Q: What does hybrid DFT (HSE06) give for intermetallic PtCu3 (Pm-3m, cubic) (uniaxial [110] strain of -1.5%)?
A: The calculated band-gap energy is 0.0 eV.
In the lab, unstrained PtCu3 (ordered L1_2, Pm-3m) shows a band gap of 0 eV (metallic, no gap).